Simulation summary

compound  space group  case  theory  remark  result
alpha-alumina  R-3c, rhombohedral  zirconium–silicon complex (Zr_Al–Si_Al), charge -1, spin 1/2, about C1 symmetry, nucleus: Si with 3 O at 1.74 to 1.76 Å, part of the defect, 2.5 Å from the atom with the most spin  DD-PBE0 on HSE06 geometries  this charge is never the stable one  net spin on the atom (in its Voronoi cell) 0.014 electrons
zinc blende gallium arsenide  -  iron in an interstitial position (Fe_i), charge +2, spin 2, about C3v symmetry, nucleus: Ga with 4 As at 2.43 to 2.54 Å and 1 Fe at 2.86 Å, 2.86 Å from the atom with the most spin, mean of 3 alike  DD-PBE0 on HSE06 geometries  -  net spin on the atom (in its Voronoi cell) 0.018 electrons
HfZrO4  Pc  La on Hf's site next to a vacancy of O, polar orthorhombic phase, Hf and Zr in alternate (001) planes, charge 0, spin 1/2, on the O site with 2 Hf and 1 Zr at a mean 2.11 Å, about C1 symmetry, nucleus: Hf with 6 O at 2.03 to 2.22 Å, 3.6 Å from the atom with the most spin  r²SCAN on HSE06 geometries  -  net spin on the atom (in its Voronoi cell) 0.143 electrons
hexagonal lanthanum oxide  P-3m1, trigonal  zirconium–nitrogen complex (Zr_La–N_O), charge +3, spin 1/2, on the O site with 4 La at a mean 2.39 Å, about C1 symmetry, nucleus: La with 6 O at 2.33 to 2.74 Å and 1 N at 2.57 Å, 2.57 Å from the atom with the most spin  PBEsol on HSE06 geometries  -  net spin on the atom (in its Voronoi cell) -0.001 electrons
baddeleyite-type hafnium oxide  -  niobium–calcium complex (Nb_Hf–Ca_Hf), charge 0, spin 1/2, about C1 symmetry, nucleus: Nb with 7 O at 1.86 to 2.32 Å, part of the defect, 3.73 Å from the atom with the most spin  r²SCAN on HSE06 geometries  this charge is never the stable one  net spin on the atom (in its Voronoi cell) -0.002 electrons
bixbyite indium oxide  Ia-3, cubic  silicon–molybdenum complex (Si_In–Mo_In), charge +2, spin 1, on the In site with 6 O at a mean 2.19 Å and the In site with 6 O at a mean 2.19 Å, about C1 symmetry, nucleus: Si with 4 O at 1.68 to 1.70 Å, part of the defect, 3.38 Å from the atom with the most spin  PBEsol on HSE06 geometries  -  net spin on the atom (in its Voronoi cell) 0.003 electrons
c-silicon  -  carbon–bismuth complex (C_Si–Bi_Si), charge 0, spin 1/2, about C3v symmetry, nucleus: Si with 3 Si at 2.33 to 2.34 Å and 1 Bi at 2.65 Å, 4.42 Å from the atom with the most spin, mean of 3 alike  HSE06 hybrid DFT  -  net spin on the atom (in its Voronoi cell) 0.082 electrons; net s spin on the atom (in its PAW sphere) 0.003 electrons; net p spin on the atom (in its PAW sphere) 0.026 electrons; net d spin on the atom (in its PAW sphere) 0.001 electrons
cassiterite (tin dioxide)  -  mercury-for-tin substitution (Hg_Sn), charge +1, spin 1/2, about C2h symmetry, nucleus: Sn with 6 O at 2.03 to 2.07 Å, 2.04 Å from the atom with the most spin, mean of 2 alike  DD-PBE0 on HSE06 geometries  -  net spin on the atom (in its Voronoi cell) -0.001 electrons